{"compound": "Zr3Ir2PdAl3", "space_group": "P-62m", "method": "r2SCAN", "ħω_p [eV]": 3.64, "root-mean-square Fermi velocity [×10⁵ m/s]": 4.65, "ρλ [×10⁻¹⁶ Ω m²]": 19.0, "minimum plasma frequency [eV]": 1.76, "maximum plasma frequency [eV]": 5.79, "ρ0λ along the best axis [×10⁻¹⁶ Ω m²]": 8.04}